crystal	symmetry	case	method	remark	result
alpha-aluminum oxide	-	N–Si complex (N_O–Si_Al), ground-state configuration in each charge state	DD-r2SCAN	the supercell may bias an open shell's anisotropy; not checked against measurements	gradient of formation energy against tensile biaxial strain, (001) plane, charge +1, p-type limit (EF at VBM) 90 meV/%; lowest slope of formation energy vs. tensile strain among defect orientations, uniaxial stress along [100], charge +1, Fermi level at the valence band maximum 13 meV/%; strain coefficient of the formation energy (tension positive) for uniaxial loading along [100] with free lateral relaxation, most positive over orientations, charge +1, Fermi level at EV 48 meV/%
β-gallium(III) oxide	-	Sn–Zn complex (Sn_Ga–Zn_Ga), ground-state configuration in each charge state	HSEsol	the pair may not be bound; the supercell may bias an open shell's anisotropy; not checked against measurements	gradient of formation energy against tensile biaxial strain, (001) plane, charge +2, p-type limit (EF at VBM) -234 meV/%; first derivative of the defect formation energy with respect to tensile strain, [100] uniaxial stress, q = +2, Fermi level pinned at the top of the valence band -67 meV/%
monoclinic ZrO2	P21/c	Ga on Zr's site next to Ta on Zr's site, in its lowest form at each charge	r2SCAN	the supercell may bias an open shell's anisotropy; not checked against measurements	gradient of formation energy against tensile biaxial strain, (001) plane, charge -1, p-type limit (EF at VBM) 176 meV/%; first derivative of the defect formation energy with respect to tensile strain, [100] uniaxial stress, q = -1, Fermi level pinned at the top of the valence band -17 meV/%